First-principles data

We ran r2SCAN on MnNi4Al3 (Im-3m) and found that its mean surface energy of the equilibrium shape is 1.81 J/m², its flatness of the equilibrium shape is 1, its elongation of the equilibrium shape is 1 and its formation energy of a 5 nm particle is -0.389 eV per atom.
We ran r2SCAN on a Co interstitial defect in gadolinium zirconium oxide Gd2ZrO5 (Cmcm, #63) and found that its binding energy of one added Co atom is -2.76 eV, its volume that one added Co atom takes up is 3.7 Å³ and its change of the cell's net moment with one Co atom added is 1 μB.
We ran r2SCAN on Mg4TeSe2S (Pmn21) and found that its shear modulus is 17 GPa and its Young's modulus is 45 GPa.
When the (11-22) surface of Hf2PdAl3 (P63/mmc) is calculated with r2SCAN, the surface energy is 1.97 J/m².
When the intermetallic HfZn(211) surface (Pm-3m, #221) is calculated with r2SCAN, the surface energy is 2.05 J/m².
When V2RhIr5 (P4/mmm) is calculated with r2SCAN, the bulk modulus is 337 GPa.
We ran r2SCAN on a neutral La vacancy defect in lanthanum silver silicide LaAgSi2 (Cmcm, #63) and found that its change of the net moment by a vacancy is 0.00 μB.
When the zirconium tin oxide ZrSnO4 (Cmmm, #65) is calculated with r2SCAN, the net magnetic moment is 0.00 μB per atom.